Simulation summary

tetragonal W2B(211) on cubic BaSnO3(100) by r²SCAN+rVV10 (remark: this method failed a lab check: work of separation) → ideal work of separation 2.61 J/m²